{"compound": "Ga2AlAs3", "space_group": "P1", "system": "Ge atom occupying an Al lattice site (GeAl) (site 1 of 2), 1 in 4", "method": "DFT (PBEsol)", "remark": "doubtful", "substitution energy [eV]": 1.39}
{"compound": "Ga3P2As", "space_group": "I-4m2", "system": "neutral Ga vacancy (VGa) (next to 2 As and 2 P), 30-atom cell, from the pure elements", "method": "DFT (r2SCAN)", "remark": "doubtful: it includes the strain energy of another functional's geometry", "formation energy [eV]": 4.19}
{"compound": "Sn2SiGeO8", "space_group": "Imm2", "method": "rigid-ion Morse (force field)", "volume [Å³/atom]": 10.4}
{"compound": "fcc Pd (1 1 0) surface", "system": "12.3 Å film", "method": "optB88-vdW", "density of states within about 0.2 eV of the Fermi level [states/eV per atom]": 2.213}